Computed values

rev-vdW-DF2 on r2SCAN+rVV10 geometries gives Sc/GaSe monolayer with one upper-face Se monovacancy (one Sc atom, no substrate) (remark: not checked against measurements; may not be converged; a trap on the path costs more to leave; from below, a trap on the path costs more to leave; leaving the opening costs more) a through-sheet diffusion barrier from above, starting at the landing site of 0.91 eV and an activation energy for passing through the sheet from below, starting from the landing site of 0.48 eV.

RPBE on r2SCAN+rVV10 geometries predicts that single Sc atom on free-standing ML h-BN with an N-rich 5-7 tilt grain boundary (N-N bonds, misorientation 21.8°) (remark: not checked against measurements; a trap on the path costs more to leave; from below, a trap on the path costs more to leave; the highest hop lies on one face, not in the crossing) has a through-sheet diffusion barrier from above, starting at the landing site of 0.82 eV and an activation energy for passing through the sheet from below, starting from the landing site of 1.06 eV.

r2SCAN+rVV10 gives Hf adatom on suspended single-layer 1H-MoS2 with a single Re_Mo substitution (remark: not checked against measurements) a ΔE‡ for passage through the sheet, relative to the landing site of 1.59 eV.

r2SCAN+rVV10 predicts that one Cd atom on free-standing monolayer 1T-SnS2 with two S vacancies, one in each face and as close as they can be (remark: not checked against measurements) has a ΔE‡ for passage through the sheet, relative to the landing site of 0.75 eV.

rev-vdW-DF2 on r2SCAN+rVV10 geometries predicts that single Sr atom on S-deficient freestanding monolayer 1T-PtS2, with a closest pair of S atoms removed from the top and bottom surfaces (remark: not checked against measurements; the empty opening is metastable) has a ΔE‡ for passage through the sheet, relative to the landing site of 2.52 eV.

rev-vdW-DF2 on r2SCAN+rVV10 geometries predicts that Sr/GaSe monolayer with one upper-face Se monovacancy (one Sr atom, no substrate) (remark: not checked against measurements; from below, a trap on the path costs more to leave) has a through-sheet diffusion barrier from above, starting at the landing site of 1.10 eV and an activation energy for passing through the sheet from below, starting from the landing site of 0.97 eV.